First-principles data

Within DFT-r2SCAN, Ca2RhIrSi2 [Ibam] is found to have a unscreened plasma energy of free electrons of 3.20 eV, a least unscreened plasma energy over polarisations of 3.05 eV, a lowest plasmon of 16.61 eV, a sunlight absorbed by an opaque piece of 51 %, a daylight through a 10 nm film of 32 % and a width of hyperbolic range of 0.00 eV.
Within r²SCAN+rVV10, CaZn3Sb3 [P63/m] is found to have a unscreened plasma energy of free electrons of 2.48 eV, a least unscreened plasma energy over polarisations of 2.06 eV, a lowest plasmon of 12.94 eV, a sunlight absorbed by an opaque piece of 62 %, a daylight through a 10 nm film of 40 % and a width of hyperbolic range of 0.00 eV.